* RuPdPt$_{2}$ (No. 123): r2SCAN net magnetization 0.00 μB per atom
* RbMnSe$_{2}$ (No. 119): r²SCAN+rVV10 net magnetization 1.00 μB per atom
* ScZrN (No. 156): r2SCAN net magnetization 0.08 μB per atom
* ThK3F8 (No. 221): r2SCAN net magnetization 0.08 μB per atom